First-principles data

| Compound | Functional | Remark | Result |
|---|---|---|---|
| F adatom on freestanding monolayer 1T-SnS2 | HSE | the same atoms are lower as another defect; such sites, shapes and spins missed their lab check | Δz of F above the outermost atomic plane (q = 0) 0.35 Å; Bader charge of the F atom in charge state 0 -0.71 e; net spin magnetic moment (q = -1) 0.0 μB; d(F–Sn) to the nearest neighbour at q = -1 1.93 Å; Δz of F above the outermost atomic plane (q = -1) 2.38 Å; Bader charge of the F atom in charge state -1 -0.74 e |
| an adatom of F on free-standing monolayer antimonene (buckled honeycomb) | HSE | such sites, shapes and spins missed their lab check | Δz of F above the outermost atomic plane (q = 0) 1.50 Å; Bader charge of the F atom in charge state 0 -0.77 e; net spin magnetic moment (q = -1) 0.0 μB; d(F–Sb) to the nearest neighbour at q = -1 2.48 Å; Δz of F above the outermost atomic plane (q = -1) 1.08 Å; Bader charge of the F atom in charge state -1 -0.84 e |